Calculated properties

1. AB-type thermal ALD of Rh on Rh(100) (A = CpRh(CO)2, B = H2), doses: 10 Pa for 2 s then 100 Pa for 10 s, with 5 s purges: a mean-field microkinetic model on r²SCAN+rVV10//rev-vdW-DF2 (worse than guessing on published processes) (remark: this model missed its lab check; the precursor already loosens a ligand as it lands; the model has no sink for the precursor's carbon, so any that stays limits growth; the window has gaps) bottom of the ALD process temperature window, scan of 50–400 °C 125 °C
2. amorphous mixed oxide of indium, gallium and zinc in the atomic proportions 3:1:1, O atom (bonded to 3 In and 1 Zn; 3.42 Å from the defect) at an O vacancy (charge +2; the missing O was bonded to 2 In and 2 Zn; nearest metals Zn at 2.2 Å, In at 2.5 Å, Zn at 2.6 Å, In at 2.7 Å and Zn at 3.6 Å): LAK on r²SCAN geometries (remark: such values missed their lab check; a learned potential made the glass) nuclear quadrupole coupling constant C_Q of ¹⁷O 2.22 MHz
3. ZnO, N substitutional on O neighboring a Cu substitutional on Zn, charge -1, C3v symmetry, local vibrational mode: the highest of 2, 2-fold degenerate: r²SCAN (remark: its lab check passed, but had no case like this; may lie within the host's longitudinal optical band) harmonic ¹⁴N → ¹⁵N isotope shift for the defect N atom -16.4 cm^-1
4. HF-assisted peracetic acid oxidation of the Si–H bond in SiH2(SiH3)-H in water (Si cluster model), 3 further explicit waters, etchant at 1 mol/L, its parts already together, one-step oxidation: r²SCAN-D4/SMD//B3LYP-D4 (remark: this method missed its lab check) Gibbs energy change ΔG for forming the prereaction complex from the separated reactants at 25 °C 29.2 kJ/mol, G_TS − G_reactants (separated reactants) for forming Si-O and H-O, breaking Si-H and O-O and transferring H, at 25 °C 101.0 kJ/mol, ΔG_PC relative to isolated reactants (T = 25 °C) -387.5 kJ/mol
5. amorphous mixed oxide of indium, gallium and zinc in the atomic proportions 1:2:1, O atom (bonded to 3 Ga; 2.92 Å from the defect) at an O vacancy with one H 3.3 Å away (charge -1; as H on metal; the missing O was bonded to 2 Ga and 1 Zn; the metals nearest to the vacant site are In at 1.5 Å, Ga at 1.8 Å, Zn at 2.1 Å, In at 3.2 Å and Ga at 3.3 Å): LAK on r²SCAN geometries (remark: such values missed their lab check; a learned potential made the glass; metals trap two of the electrons, and in HSE06 such forms are almost never as stable as charge +1) nuclear quadrupole coupling constant C_Q of ¹⁷O 5.90 MHz
6. OH-terminated α-cristobalite SiO2(101) with 4.9 single Si-OH groups per nm², those unreacted O-H bonds that were held in place (5 per cell) around the step O-Hf(OMe)3* + H2S → O-Hf(OMe)2(SH)* + MeOH (earlier: Hf(OMe)4 monomer binds at O-H and loses OMe as MeOH), 1.6 nm² cell: finite-field PBEsol (remark: not checked against measurements; each bond is taken as a local mode) ΣI_IR of their stretches (before the step, E ∥ surface normal) 292 km/mol
7. amorphous In-Zn oxide (In:Zn = 2:1), O atom (bonded to 3 In and 1 Zn at 2.00 to 2.32 Å), defect-free, quenched sample 7: r²SCAN (remark: such values missed their lab check; a learned potential made the glass) nuclear quadrupole coupling constant C_Q of ¹⁷O -3.02 MHz, η (EFG) 0.82
8. SnSSe/ZrS2 van der Waals bilayer in AbC BcA stacking, upper SnSSe layer with Se facing ZrS2, S facing vacuum and Sn in between, sites lettered from the bottom, anions in capitals, strained to a common lattice: HSE06 on r²SCAN+rVV10 geometries (remark: not checked against measurements) calculated band-gap energy 1.4 eV
9. gaseous TaO(OH)(OtBu)2, name: bis(tert-butoxo)(hydroxo)oxotantalum: binary-encounter-Bethe (BEB) theory on Hartree-Fock orbitals with an ωB97M-V threshold (remark: not checked against measurements) Maxwellian electron-impact ionization rate coefficient at T_e = 2 eV 2.9e-16 m³/s, Maxwellian electron-impact ionization rate coefficient at T_e = 3 eV 3.2e-15 m³/s, Maxwellian electron-impact ionization rate coefficient at T_e = 5 eV 2.7e-14 m³/s, Maxwellian electron-impact ionization rate coefficient at T_e = 10 eV 1.7e-13 m³/s
10. reactant complex of the gas-phase oxidative addition Ru(cod)(CO)2 + SiH2Cl2 → RuH(SiHCl2)(cod)(CO)2, singlet; cod: 1,5-cyclooctadiene: ωB97X-D3(BJ) silicon–hydrogen distance for the bond that the reaction cleaves 1.47 Å, bond order (Mayer) of the Si–H bond broken on going from reactants to products 0.95, separation of the ruthenium and silicon atoms between which the reaction forms a bond 3.46 Å, Ru–Si Mayer BO (bond made in the reaction) 0.04, separation of the ruthenium and hydrogen atoms between which the reaction forms a bond 3.48 Å, Ru–H Mayer BO (bond made in the reaction) 0.00
11. Si(111), with one H on each top Si atom, then modified (added HF: 3.5 per nm²), recoil ejection of F from the surface, kick along the outward normal to the F atom, which has 1 F-Si bond to the surface and lies 0.28 Å below the highest atom, 1.15 nm² cell at 0 K, one trajectory after a recoil of 4.66 eV, the departing fragment being the kicked atoms with any ligands that hung on them, less any that have broken away: r²SCAN molecular dynamics (remark: may be off, as the trajectory didn't conserve energy well) Δz_frag at t = 8.06 fs 0.53 Å, Δz_frag at t = 17.01 fs 1.01 Å, Δz_frag at t = 36.51 fs 1.51 Å, Δz_frag at t = 56.01 fs 2.01 Å, Δz_frag at t = 146.01 fs 2.51 Å, Δz_frag at t = 285.51 fs 3.03 Å
12. HfZrO4 (Pc), Mg on Hf's site next to a vacancy of O, polar orthorhombic phase, Hf and Zr in alternate (001) planes, charge -1, spin 1/2, on the O site with 2 Hf and 1 Zr at a mean 2.11 Å, about C1 symmetry, nucleus: Zr with 7 O at 2.04 to 2.28 Å, 3.54 Å from the atom with the most spin: r²SCAN on HSE06 geometries ⁹¹Zr quadrupole coupling constant C_Q 22.5 MHz, Voronoi atomic spin population ρ 0.009 electrons
13. bare Ni(111) surface, O atom (in CO; bonded to C) of the adsorbed product of the step CoCp(CO)2 → Co(C5H5)(CO)* + CO*, coverage 1.20 per nm²: r²SCAN ΔSCF on r²SCAN+rVV10 geometries (remark: its lab check passed, but had no case like this; the product may have lower forms) BE(O 1s) relative to the Fermi edge with single-line experimental calibration 530.77 eV
14. gaseous S(O)H, name: hydridooxosulfur: binary-encounter-Bethe (BEB) theory on G0W0 levels//ωB97X-D3(BJ) (remark: this method missed its lab check) maximum total EI cross section 5.24 Å²
15. clean GaN(10-10) surface, surface Ga atom (bonded to 4 N, and to Al of the adsorbate; 1.1 Å below the adsorbate-free surface's top heavy atom) beside reacted AlCl3 (split into AlCl2 (on Ga and N) and Cl (on Ga)), coverage 1.01 per nm²: r²SCAN ΔSCF on r²SCAN+rVV10 geometries (remark: its lab check passed, but had no case like this; its calibration, in a metal, may not carry over; other products may be lower) Ga 2p3/2 core-level binding energy (CLBE, from the surface's pre-adsorption vacuum level, aligned to one measured peak) 1121.79 eV
16. monoclinic ZrO2, Si substitutional on Zr neighboring a Nb substitutional on Zr, charge 0, spin 1/2, about C1 symmetry, nucleus: Nb with 7 O at 2.00 to 2.51 Å, part of the defect and with the most spin: PBEsol on HSE06 geometries (remark: not checked against measurements) ⁹³Nb quadrupole coupling constant e²Qq/h 90.3 MHz
17. ScAl (Pm-3m), Ca substitutional on Al, rich limits set by the pure elements or spontaneous vacancies, ignoring other compounds: RPBE on r²SCAN geometries (remark: not checked against measurements) dissolution energy of Ca from bulk Ca (Sc-rich) 1.19 eV, dissolution energy of Ca from bulk Ca (Al-rich) 2.06 eV
18. AlN, Zr substitutional on Al neighboring a B substitutional on Al, charge -1, Cs symmetry, local vibrational mode: the highest of 2, mainly a stretch of N-B: RPBE at r²SCAN's lattice harmonic vibrational wavenumber 1107 cm^-1
19. bare Mo(110) surface, O atom (bonded to H and P; one of 2 alike) of intact adsorbed BuPO3H2, coverage 0.65 per nm²: r²SCAN ΔSCF on r²SCAN+rVV10 geometries (remark: not checked against measurements) core-level O 1s binding-energy shift (relative to O bonded to H and P in gaseous BuPO3H2, after adding the adsorbate-free surface's work function) -1.58 eV, initial-state part of the O 1s shift (relative to O bonded to H and P in gaseous BuPO3H2, after adding the adsorbate-free surface's work function) 1.29 eV, final-state (screening) part of the O 1s shift (relative to O bonded to H and P in gaseous BuPO3H2, after adding the adsorbate-free surface's work function) -2.87 eV
20. Al(C2H5)F2(ads) → AlF2(ads) + C2H5(ads) on Ni2Al3(10-11) with Al termination: harmonic transition-state theory on RPBE//rev-vdW-DF2 log10(k_1/s⁻¹), forward step, T = 200 °C 5.2, log10(k_1/s⁻¹), forward step, T = 300 °C 6.4, log10(k_1/s⁻¹), forward step, T = 400 °C 7.3, log10 of the backward rate constant in site⁻¹ s⁻¹ at 300 °C and unit coverages 8.6, log10 of the reactive sticking coefficient at 300 °C 0.0
21. gas-phase dissociative electron attachment e⁻ + AsMe2(OtBu) → AsMe2⁻ + OtBu: CCSD(T)//ωB97X-D3(BJ) (remark: not checked against measurements) thermochemical threshold at 0 K 2.53 eV
22. In-Ga-O in the amorphous phase (In:Ga at. ratio 2:1), Ga atom (bonded to 5 O; 3.47 Å from the defect) at an O vacancy holding two H (charge +2; as one H on metal and a hydroxyl; the missing O was bonded to 2 In and 2 Ga; nearest metals Ga at 1.9 Å, In at 2.2 Å, In at 2.3 Å, Ga at 3.3 Å and Ga at 3.5 Å): LAK on r²SCAN geometries (remark: such values missed their lab check; a learned potential made the glass) C_Q(⁷¹Ga) 16.5 MHz
23. breakdown of CHCO already adsorbed on iridium (100) into CH* and CO*: RPBE//rev-vdW-DF2 E_TS − E_IS, with the adsorbed reactant as initial state 0.52 eV
24. 4H-SiC (P6_3mc), Ti substitutional on Si neighboring a Mg substitutional on Si, 4H polytype, charge 0, C1 symmetry, local vibrational mode: the 4th highest of 4, mostly of atoms other than the defect's Mg, in a phonon gap: r²SCAN (remark: the ground state's spin is unsure) kinetic energy fraction of the mode localised on the largest contributor of the 3 C neighbours at 2.12 Å from the defect Mg 0.43, kinetic energy fraction of the mode localized on the 2nd largest contributor of the 3 C neighbors at 2.12 Å from the defect Mg 0.07, squared amplitude of the normalized mass-weighted eigenvector on a Si atom close to the defect 0.07, mode kinetic energy fraction on the defect Mg 0.02, kinetic energy fraction of the mode localised on the 3rd largest contributor of the 3 C neighbours at 2.12 Å from the defect Mg 0.02
25. HfO2 (Pca21), C on O's site next to Sc on Hf's site, charge +2, at a 3-fold site of O, C1 symmetry: RPBE at r²SCAN's lattice mean separation of the defect's carbon atom from 2 neighbouring oxygen atoms 1.411 Å
26. protonolysis reaction Ti(CH3O)F3(g) + CH3OH(g) → Ti(CH3O)2F2(g) + HF(g): r²SCAN-D4//ωB97X-D3(BJ) (remark: the same calculation in ωB97M-V missed its lab check on transition metals' reaction enthalpies) heat of reaction ΔH at 298 K 33.2 kJ/mol
27. reaction Ru(cymene)(tmm)* → Ru(cyclo[C(C(CH3)2)CHCHC(CH3)CHCH])(tmm)* + H* on Ru(0001), cymene: p-cymene, tmm: trimethylenemethane: harmonic transition-state theory on RPBE//rev-vdW-DF2 (remark: an adsorbate's ring lies on the surface, and has nearly left its metal) log10 of the backward rate constant in site⁻¹ s⁻¹ at 300 °C and unit coverages -10.1
28. amorphous mixed oxide of indium, gallium and zinc in the atomic proportions 2:3:1, O atom (neighbours Ga at 1.91 Å (which has 4 O), In at 2.10 Å (5 O), In at 2.17 Å (6 O), Zn at 2.19 Å (5 O); 2.64 Å from the defect) at an O vacancy holding one H (charge -1; as H on metal; the missing O was bonded to 1 In, 2 Ga and 1 Zn; nearest metals Ga at 1.6 Å, Ga at 1.8 Å, Zn at 2.5 Å, In at 2.8 Å and Ga at 3.3 Å): r²SCAN ΔSCF (remark: not checked against measurements; a learned potential made the glass; metals trap two of the electrons, and in HSE06 such forms are almost never as stable as charge +1; without the cell's charged background, about 0.2 eV higher per unit of positive charge) XPS chemical shift ΔE_b of the O 1s level relative to its mean in the defect-free film -0.91 eV
29. In-Zn-O in the amorphous phase (In:Zn at. ratio 1:3), Zn atom (bonded to 4 O; 3.42 Å from the defect) at interstitial H (charge -1; as H on metal; nearest metals Zn at 1.6 Å, In at 1.9 Å, Zn at 2.4 Å, Zn at 3.1 Å and Zn at 3.4 Å): r²SCAN (remark: not checked against measurements; a learned potential made the glass; usually not the lowest form at this charge; without the cell's charged background, about 0.2 eV higher per unit of positive charge; with the core hole its sign may differ) initial-state Zn 1s binding energy relative to the average for zinc in the defect-free film 0.69 eV, Zn 1s binding energy shift in the initial-state approximation, relative to the same atom without the defect 0.15 eV
30. single Sc atom on unsupported 1H-phase WSe2 monolayer with one substitutional O at an upper-face Se site, where it lands from above, in a periodic sheet of 81 atoms: HSE06+rVV10 on r²SCAN+rVV10 geometries absolute HOMO level on the vacuum scale, atom side -3.90 eV, lowest unoccupied level relative to vacuum on the atom side -3.29 eV
31. C2/m β-Ga2O3 with 4.17% As-for-Ga substitution (1.6×10²¹ dopants per cm³), periodic array of neutral dopants, site beside 6 O, at the undoped r2SCAN lattice, site symmetry m, no spin-orbit coupling: HSE06 on r²SCAN geometries (remark: not checked against measurements; another form is close in energy, and other methods may prefer it) doping-induced shift of the lowest VBM-derived level -0.066 eV, spectral weight carried by the lowest component of the split valence band maximum 25 %, ΔE on doping of the 2nd-lowest split VBM level -0.024 eV, SW of the 2nd-lowest VBM sublevel 68 %
32. PtAl2 (Fm-3m), fluorite-type structure, in hydrostatic tension: r²SCAN elastic strain energy per atom at an average linear strain of 0.8% 4.3 meV atom⁻¹, elastic strain energy per atom at an average linear strain of 2% 25.7 meV atom⁻¹, elastic strain energy per atom at an average linear strain of 4% 95.9 meV atom⁻¹, elastic strain energy per atom at an average linear strain of 6% 201.8 meV atom⁻¹, elastic strain energy per atom at an average linear strain of 8% 335.7 meV atom⁻¹, elastic strain energy per atom at an average linear strain of 10% 491.0 meV atom⁻¹